DFT results

Compound & Case & Functional & Remark & Result \\
\hline
VNi2/InGaAs2(001) Schottky contact & - & r2SCAN with HSE06 band edges & this method failed its lab check & electron barrier -0.03 eV; hole barrier 0.55 eV \\
P213 PtAl(100) on P42/mnm MoO2(001) & - & r2SCAN+rVV10 & - & work of separation 2.32 J/m²; shortest distance across 1.80 Å; contact potential 0.31 eV \\
VTe2/single-layer HfS2 & - & r2SCAN+rVV10 & - & unrelaxed work of separation 0.296 J/m²; spacing 3.347 Å; work function of the contact 4.825 eV; change of vacuum level on adding the sheet 0.338 eV \\
Sc3RuC4/4H-SiC(000-1) Schottky contact & - & r2SCAN & - & interface energy 1.65 J/m² \\
cubic ZnGa2O4(100) deposited on hexagonal WN(10-12) & - & r2SCAN+rVV10 & carriers leaked into the film; an idealized interface; this method failed its lab check & inverse interface capacitance with frozen ions 0.4 m²/F; added equivalent oxide thickness with frozen ions 0.1 Å \\
Cm ScAl3N4(010) [wurtzite (11-20)] on Fd-3m Si(111) & - & r2SCAN+rVV10 & - & shortest distance across 1.78 Å \\
Ga/AlN(0001) Schottky contact & - & r2SCAN & - & interface energy 1.63 J/m² \\
tetragonal Ni2B(101) deposited on cubic PtSn2(111) & - & r2SCAN+rVV10 & - & work of separation 2.52 J/m²; shortest distance across 2.39 Å; contact potential 0.68 eV \\
GaAs/Hg0.125Mg0.875S heterojunction, coherently strained to (110)-oriented GaAs & - & HSE06 + SOC & - & hole barrier from the first layer into the second 2.084 eV; theoretical first layer's gap 1.304 eV; theoretical second layer's gap 3.422 eV \\
In in place of Si at the interface of C49-TiSi2(021) on Si(110) & 1.19×10¹⁴ per cm² & r2SCAN & the contact is strongly strained; a lone dopant may differ; an idealized interface; this method failed its lab check & energy relative to the main interface site (in place of Si, in the interior of Si) 1.47 eV; energy relative to the main interface site (in place of Si, in the fifth atomic layer of Si) 1.33 eV; energy relative to the main interface site (in place of Si, in the third atomic layer of Si) 1.02 eV; energy relative to the main interface site (in place of Si, in the first atomic layer of Si) 0.00 eV; energy relative to the main interface site (in place of Si, in the interior of C49-TiSi2) 1.00 eV \\
tetragonal CuGaSe2(110) on tetragonal ZnGeAs2(110) & - & r2SCAN+rVV10 with dielectric-dependent hybrid r2SCAN band edges & not checked against measurements & valence offset (film less substrate) -0.32 eV; conduction offset (film less substrate) 0.02 eV \\
Zn0.5Cd0.5S/Ge heterojunction, coherently strained to (110)-oriented Ge & - & HSE06 + SOC & - & hole barrier from the first layer into the second -2.036 eV; theoretical first layer's gap 2.544 eV; theoretical second layer's gap 0.716 eV \\